- MgGa [P-6m2], (11-20) surface, 9.5 Å film: rev-vdW-DF2 workfunction 3.5 eV
- ordered Mn2Ga0.5Al2.5 (100) surface [C2/m, monoclinic], 17.7 Å film: HSE06 hybrid DFT (remark: doubtful: it includes the strain energy of another functional's geometry) surface energy per unit area 1.4 J m-2